First-principles data

| Formula | Space group | Functional | D(EF) [per eV per atom] |
|---|---|---|---|
| NbTi2Si6 | C222, #21 | r2SCAN | 0.28 |
| Bi2PdMg2 | Ibam, #72 | r2SCAN | 0.42 |
| Zn4AuAgLa2 | Amm2, #38 | r2SCAN | 0.59 |
| GaZnHf2 | Amm2, #38 | r2SCAN | 0.61 |
| Ir2RhO6 | P321, #150 | r2SCAN | 0.48 |
| Y4Rh9Ge5 | R-3m | r2SCAN | 0.47 |
| Al2AgCu | P4/mmm, #123 | r2SCAN | 0.33 |
| IrNi3Mg2 | R-3m, #166 | r2SCAN | 0.75 |
| Ti3CO3 | P21/m, #11 | r2SCAN | 0.25 |
| La2Pd4PtSn3 | P-4m2 | r2SCAN | 0.56 |
| In4AsSe3 | I4/mmm, #139 | r2SCAN+rVV10 | 0.33 |
| AlIr2Sc4 | R-3m, #166 | r2SCAN | 0.53 |
| Sr3Cu3Zn8 | Immm | r2SCAN | 0.41 |
| Zn6La2Ba | P6/mmm, #191 | r2SCAN | 0.87 |
| La2ScAg3 | P4/mmm | r2SCAN | 0.92 |
| GaFeSc2 | P4/mmm, #123 | r2SCAN | 0.72 |